DFT results

| Crystal | Symmetry | Case | Theory | Remark | Result |
|---|---|---|---|---|---|
| F6GaNaSn | P312 | neutral F_i, 27-atom cell | WC | - | total spin magnetic moment of the cell 1 μB; maximum local spin moment 0.490 μB |
| (100)-oriented ordered Mg0.2Hg0.8Se surface | I-4m2 | 8.7 Å film | DFT-HSE06 | - | E_vac − E_CBM 4.46 eV |
| AlF6MnTl | P312 | neutral Al_i, 27-atom cell | r2SCAN+rVV10 | - | total spin magnetic moment of the cell 14 μB; maximum local spin moment 4.395 μB |
| Co2GeMg2 | P4/mbm | In_Ge, 12.5% In | r2SCAN+rVV10 | doubtful: the run may have ended in a false, metastable or unconverged electronic or spin state | density of states within about 0.4 eV of the Fermi energy 0.604 states/eV per atom; spin polarization near the Fermi level -23.34 %; total spin magnetic moment of the cell 14.36 μB; maximum local spin moment 1.180 μB |